At the rev-vdW-DF2//r2SCAN+rVV10 level, the reaction O-[C4H12NSi]* + HfCl4 → O-HfCl3* + [C4H12NSi]Cl at a full inhibitor layer of bis(dimethylamino)dimethylsilane (bound by SiMe2(NMe2)2 + H* → SiC4H12N* + C2H7N; 0.7 per nm²) on SiOCH model surface of methylated a-SiO₂ (2.8 Si-CH₃/nm², 1.4 OH/nm²) (1.45 nm² cell) (remark: not checked against measurements; one patch of a glass that a learned potential made; the slab may have a lower form) shows a saddle-point energy relative to the isolated reactants of 1.42 eV, an activation barrier from the adsorbed state of 1.84 eV, an energy of the adsorbed products relative to the separated reactants of -0.53 eV and a reaction energy including product desorption, relative to the separated reactants of 0.13 eV.

At the optB88-vdW//r2SCAN+rVV10 level, the reaction Ru(chd)(CO)3 → Ru(chd)(CO)2* + CO* (Ru(chd)(CO)3 = tricarbonyl(1,3-cyclohexadiene)ruthenium) at a full inhibitor layer of acetic acid (bound by AcOH → C2H3O2* + ½ H2; 7.6 per nm²), less one molecule per cell, on bare (0001) face of ruthenium (1.57 nm² cell) (remark: not checked against measurements; from a constrained structure, not a true saddle; the inhibitors move aside, over an unknown barrier) shows a saddle-point energy relative to the isolated reactants of 2.60 eV, an activation barrier from the adsorbed state of 3.23 eV and an ETS(inhibited) − ETS(uninhibited), each at its best site of 5.83 eV.

According to rev-vdW-DF2//r2SCAN+rVV10, the reaction N-H* + Hf(NEtMe)4 → N-Hf(NEtMe)3* + HNEtMe (Hf(NEtMe)4 = tetrakis(ethylmethylamido)hafnium) at a full inhibitor layer of butanal (bound by butanal → C4H8O*; 0.9 per nm²) on amorphous Si3N4 with 4.3 NH2 and 4.3 NH per nm² (1.16 nm² cell) (remark: not checked against measurements; its edge-sharing tetrahedra may be unusually reactive; one patch of a glass that a learned potential made; the slab has a lower form) has a saddle-point energy relative to the isolated reactants of -0.48 eV, an ETS(inhibited) − ETS(uninhibited), each at its best site of 0.10 eV, an energy of the adsorbed products relative to the separated reactants of -1.05 eV and a reaction energy including product desorption, relative to the separated reactants of -0.69 eV.

According to optB88-vdW//r2SCAN+rVV10, the reaction Ru(tmm)(CO)3 → C7H5O3Ru* + H* (by C-H scission; Ru(tmm)(CO)3 = tricarbonyl(trimethylenemethane)ruthenium) at a full inhibitor layer of aniline (bound by aniline → C6H6N* + ½ H2; 2.6 per nm²) on bare (110) face of molybdenum (1.54 nm² cell) (remark: not checked against measurements; the inhibitors move aside, over an unknown barrier) has a saddle-point energy relative to the isolated reactants of 2.18 eV, an activation barrier from the adsorbed state of 2.79 eV, an ETS(inhibited) − ETS(uninhibited), each at its best site of 6.47 eV and an energy of the adsorbed products relative to the separated reactants of 0.88 eV.

According to optB88-vdW//r2SCAN+rVV10, the reaction [C5H14NSi]* + CoCp2 → C5H5* + [C5H14NSi]Co(C5H5)* (CoCp2 = bis(cyclopentadienyl)cobalt) at a full inhibitor layer of (dimethylamino)trimethylsilane (bound by SiMe3(NMe2) → SiC5H14N* + ½ H2; 2.0 per nm²) on bare (0001) face of cobalt (1.47 nm² cell) (remark: not checked against measurements; from a constrained structure, not a true saddle) has a saddle-point energy relative to the isolated reactants of 1.79 eV.

At the r2SCAN+rVV10 level, the reaction [C5H7O2]* + Hf(NEtMe)4 → NEtMe* + [C5H7O2]Hf(NEtMe)3* (Hf(NEtMe)4 = tetrakis(ethylmethylamido)hafnium) at a full inhibitor layer of acetylacetone (enol) (bound by Hacac → C5H7O2* + ½ H2; 2.7 per nm²) on bare (111) face of copper (1.48 nm² cell) (remark: not checked against measurements; from a constrained structure, not a true saddle) shows a saddle-point energy relative to the isolated reactants of -0.26 eV and an activation barrier from the adsorbed state of 0.91 eV.

At the r2SCAN+rVV10 level, the reaction HfCp(NMe2)3 → Hf(C5H5)(NMe2)2* + NMe2* (HfCp(NMe2)3 = (cyclopentadienyl)tris(dimethylamido)hafnium) on amorphous MoO3 with 4.1 OH per nm² (a model of molybdenum's native oxide) (1.46 nm² cell) (remark: this method missed its lab check on barriers; a lower path may exist; one patch of a glass that a learned potential made; the path was followed in a higher electronic state) shows a saddle-point energy relative to the isolated reactants of -0.70 eV.

According to r2SCAN+rVV10, the reaction Ru(tmm)(CO)3 → Ru(tmm)(CO)2* + CO* (Ru(tmm)(CO)3 = tricarbonyl(trimethylenemethane)ruthenium) at a full inhibitor layer of butyltrihydroxysilane (bound by Si(nBu)(OH)3 → SiC4H11O3* + ½ H2; 5.6 per nm²) on bare TiN(100) (1.78 nm² cell) (remark: not checked against measurements; a surface atom is drawn up, over an unknown barrier; from a constrained structure, not a true saddle) has a saddle-point energy relative to the isolated reactants of 9.49 eV and an ETS(inhibited) − ETS(uninhibited), each at its best site of 10.26 eV.

At the r2SCAN+rVV10 level, the reaction Si-CH3 + H2 → Si-H + CH4 of one molecule with one Si-CH3 bond in porous carbon-doped oxide (SiCOH) with a methyl-to-silicon ratio of 2:3 (Si₂₇C₁₈O₄₅H₅₄ supercell) (lowest found in a search over such bonds) (remark: barely checked against measurements; the glass is a bond-switching model; probably about 0.2 eV too low, to judge by coupled cluster on molecules) shows an energy of the activated complex relative to the free gas and the bare glass of 2.90 eV.

At the HSE06-D3(BJ)//r2SCAN+rVV10 level, the reaction O-[C4H12NSi]* + HfCp2Me2 → O-Hf(C5H5)2Me* + [C4H12NSi]Me (HfCp2Me2 = bis(cyclopentadienyl)dimethylhafnium) at a full inhibitor layer of bis(dimethylamino)dimethylsilane (bound by SiMe2(NMe2)2 + H* → SiC4H12N* + C2H7N; 1.7 per nm²) on amorphous HfO2 with 6.7 OH per nm² (1.19 nm² cell) (remark: not checked against measurements; a higher saddle may lie on the way; from a constrained structure, not a true saddle; one patch of a glass that a learned potential made) shows a saddle-point energy relative to the isolated reactants of 2.81 eV and an activation barrier from the adsorbed state of 3.55 eV.

At the optB88-vdW//r2SCAN+rVV10 level, the reaction Ta(NMe2)5 → Ta(NMe2)4* + NMe2* (Ta(NMe2)5 = pentakis(dimethylamido)tantalum) at a full inhibitor layer of acetylacetone (enol) (bound by Hacac → C5H7O2* + ½ H2; 2.7 per nm²) on bare (110) face of tungsten (1.48 nm² cell) (remark: not checked against measurements; from a constrained structure, not a true saddle) shows a saddle-point energy relative to the isolated reactants of 4.22 eV, an activation barrier from the adsorbed state of 5.21 eV and an ETS(inhibited) − ETS(uninhibited), each at its best site of 6.17 eV.

According to r2SCAN+rVV10, the reaction Si-N + HF → Si-F + H-N of one molecule with one Si-N bond in amorphous SiOCN with 11% H (modelled as Si40O40N18C10H14) (mean over 2 typical bonds) (remark: barely checked against measurements; the glass is a bond-switching model; probably about 0.2 eV too low, to judge by coupled cluster on molecules; the molecule may have easier ways to react; at some sites the attacked bond doesn't fully break) has an energy of the activated complex relative to the free gas and the bare glass of 1.09 eV and a barrier height from the molecule's lowest-energy configuration adjacent to the bond of 1.50 eV.

At the PBE0-D3(BJ) on r2SCAN+rVV10 geometries level, the reaction Al-N + H2 → Al-H + H-N of one molecule with one Al-N bond in amorphous AlN (at one 1.79 Å bond picked for a low product, with the attacked Al bonded to 4 N, and the leaving N to 3 Al at angles of 107° and 136° to the bond) (remark: barely checked against measurements; a learned potential made the glass; probably about 0.2 eV too low, to judge by coupled cluster on molecules; the search is unsure in glasses with a metal; the attacked bond doesn't fully break) shows an energy of the activated complex relative to the free gas and the bare glass of 1.53 eV and a barrier height from the molecule's lowest-energy configuration adjacent to the bond of 0.52 eV.

According to optB88-vdW//r2SCAN+rVV10, the reaction O-[C3H9Si]* + HfCl4 → O-HfCl3* + [C3H9Si]Cl at a full inhibitor layer of (dimethylamino)trimethylsilane (bound by SiMe3(NMe2) + H* → SiC3H9* + C2H7N; 2.5 per nm²) on disordered RuO2 layer on Ru(0001), with 3.8 OH per nm² (a model of ruthenium's native oxide) (1.57 nm² cell) (remark: not checked against measurements; its electronic state is in doubt; one patch of a glass that a learned potential made) has a saddle-point energy relative to the isolated reactants of 2.05 eV, an activation barrier from the adsorbed state of 2.59 eV, an energy of the adsorbed products relative to the separated reactants of -0.39 eV and a reaction energy including product desorption, relative to the separated reactants of -0.36 eV.

At the rev-vdW-DF2 on r2SCAN+rVV10 geometries level, the reaction S-S + HF → S-F + H-S of one molecule with one S-S bond in a-GeS₂ (at one 2.02 Å bond picked for a low product and as typical, with the attacked S bonded to 1 S and 1 Ge, and the leaving S to 1 S and 1 Ge at an angle of 105° to the bond) (remark: barely checked against measurements; a learned potential made the glass; probably about 0.2 eV too low, to judge by coupled cluster on molecules) shows an energy of the activated complex relative to the free gas and the bare glass of 2.02 eV and a barrier height from the molecule's lowest-energy configuration adjacent to the bond of 2.38 eV.

According to r2SCAN+rVV10, the reaction Si-C + HF → Si-F + H-C of one molecule with one Si-C bond in organosilicate glass (SiCOH) with 25% of the bridging O atoms replaced by CH₂ (Si₃₂C₁₆O₄₈H₃₂ supercell) (at one 1.86 Å bond picked for a low transition state, with the attacked Si bonded to 2 O and 2 C, and the leaving C to 2 H and 2 Si at angles of 105°, 106° and 126° to the bond) (remark: barely checked against measurements; the glass is a bond-switching model; probably about 0.2 eV too low, to judge by coupled cluster on molecules) has an energy of the activated complex relative to the free gas and the bare glass of 1.13 eV and a barrier height from the molecule's lowest-energy configuration adjacent to the bond of 1.59 eV.